We ran r²SCAN on Ta2Cr2C3 [C2/m] and found that its resistivity–mean free path product is 25.4 10⁻¹⁶ Ω m², its ρ_0λ along the optimal transport axis is 20.8 10⁻¹⁶ Ω m², its ρλ figure of merit along the least favorable axis is 40.2 10⁻¹⁶ Ω m² and its current spin polarization (I_maj − I_min)/(I_maj + I_min) is 0.00 %.